Within DFT (r2SCAN), the tetragonal Ta8V (110) surface in I4/mmm (13.8 Å film) is found to have a mean distance to the closest neighbouring atom of 2.755 Å, a slab thickness d between the centres of the outermost atoms of 11.41 Å and a separation of the closest pair of atoms of 2.651 Å.